Calculated properties

r²SCAN+rVV10 predicts that the removal of one surface atom as AsBr3(g) on GaAs(110) surface carrying 5.9 adsorbed bromine atoms per nm², with no adsorbates beforehand (A = 1.35 nm² per surface cell) (remark: not checked against measurements; a rebuilt layer, which a real surface needn't reach; an upper bound) has a removal energy of the most easily removed site found, with surface species providing any ligands of 4.33 eV.
rev-vdW-DF2//r²SCAN+rVV10 predicts that the removal of one surface atom as NbBr3(g) on Br-covered Nb(110) at a coverage of 3.3 Br atoms/nm², starting from the clean surface (A = 0.92 nm² per surface cell) (remark: not checked against measurements; an upper bound) has a removal energy of the most easily removed site found, with surface species providing any ligands of 9.28 eV.
r²SCAN+rVV10 gives the removal of one surface atom as GeCl(g) on Ge(100)-(2×1), with one OH and one H on each dimer, and every OH on the same side of the row, after replacing 1.6 OH per nm² by Cl (1.28 nm² cell) (remark: not checked against measurements; an upper bound) a removal energy of the most easily removed site found, with surface species providing any ligands of 4.74 eV.
rev-vdW-DF2//r²SCAN+rVV10 gives the removal of one surface atom as Ta(g) on Cl-covered Ta(110) at a coverage of 9.8 Cl atoms/nm², starting from the clean surface (A = 0.92 nm² per surface cell) (remark: not checked against measurements; an upper bound) a removal energy of the most easily removed site found, with surface species providing any ligands of 8.93 eV.
r²SCAN+rVV10 predicts that the removal of one surface atom as GaCl3(g) on OH/H-terminated GaN(10-10) (OH on every top Ga, H on every top N) with 4.1 HCl nm⁻² adsorbed (A = 0.99 nm² per surface cell) (remark: not checked against measurements; a rebuilt layer, which a real surface needn't reach; an upper bound) has a removal energy of the most easily removed site found, with surface species providing any ligands of 2.43 eV.
r²SCAN+rVV10 gives the removal of one surface atom as SrF2(g) on initially bare tetragonal SrTiO3(001), TiO2-ended, after replacing 0.8 O per nm² by 2 F each (1.21 nm² cell) (remark: not checked against measurements; an upper bound) a removal energy of the most easily removed site found, with surface species providing any ligands of 6.16 eV.
HSE06//r²SCAN+rVV10 gives the removal of one surface atom as SiBr4(g) on initially unpassivated silicon (111), 2×2 adatom model with rest atoms, after adsorbing 7.8 bromine atoms per nm² (A = 1.53 nm² per surface cell) (remark: not checked against measurements; a rebuilt layer, which a real surface needn't reach; an upper bound) a removal energy of the most easily removed site found, with surface species providing any ligands of 3.73 eV.
HSE06//r²SCAN+rVV10 predicts that the removal of one surface atom as AlF3(g) on AlN(0001), with three F for every four top Al atoms, after adsorbing 2.0 HF per nm² (1.00 nm² cell) (remark: not checked against measurements; a rebuilt layer, which a real surface needn't reach; an upper bound; the polar slab has an unscreened field) has a removal energy of the most easily removed site found, with surface species providing any ligands of 4.51 eV.